At the HSE06 level, Mn_Hg⁰ in rhombohedral HgMnO3 [No. 148] (30-atom supercell) shows a calculated widest gap near the Fermi level of 2.449 eV, a calculated gap between filled and empty levels of 2.449 eV, a net spin moment of the cell of 5 μB and a largest spin moment on one atom of 4.310 μB.

According to HSE06, Br_Te (site 1 of 4) in monoclinic MgCd4SeTe4 [No. 8] (1 in every 12 substituted) has a calculated widest gap near the Fermi level of 1.591 eV and a calculated gap between filled and empty levels of 0.000 eV.